Computed values

| Crystal | Case | Method | Remark | log10(r/s⁻¹) for the per-bond rate r at 400 °C and an equilibrium gas pressure of 1 bar | log10(r/s⁻¹) for the per-bond rate r at 900 °C and an equilibrium gas pressure of 1 bar |
|---|---|---|---|---|---|
| amorphous CaMgSi2O6 | reaction Si-O + NH3 → Si-NH2 + H-O of one molecule with one Si-O bond, at one 1.7 Å bond picked for a low transition state, with the attacked Si bonded to 5 O, and the leaving O to 2 Si at an angle of 126° to the bond | transition-state theory on r2SCAN+rVV10 | not checked against measurements; a learned potential made the glass; other bonds change too; the search is unsure in glasses with a metal; rough, as the saddle's unstable mode wasn't resolved; no tunnelling or back reaction | -4.4 | -0.6 |